Calculated properties

reaction AlH(iPr-amd)* → AlH* + iPr-amd* on Al/Ni-terminated NiAl(110), iPr-amd: N,N'-diisopropylacetamidinate
functional: rev-vdW-DF2
remark: the saddle has no imaginary mode on a rigid slab
Al-N distance in the transition state (breaking bond): 3.73 Å
net Bader charge on the adsorbate in the transition state: -0.30 e
zero-point correction to the forward barrier: -0.04 eV

gaseous InH2(NiPr2)
functional: PBE0-D3(BJ)
dipole moment: 0.56 D
HOMO energy: -5.90 eV
computed HOMO-LUMO gap: 4.72 eV
zero-point energy: 541.6 kJ/mol
standard entropy at 298 K: 446 J/(mol K)
harmonic wavenumber of the strongest infrared band: 1839 cm-1